Computed values

| Compound | Symmetry | System | Method | Result |
|---|---|---|---|---|
| Gd3MgO | Pm-3m | - | HSE06 | calculated band gap E_g 0.0 eV |
| Cu2NiTeO6 | Ibca | (0 1 1) surface plane | r²SCAN+U | surface energy per unit area 1.2 J/m^2 |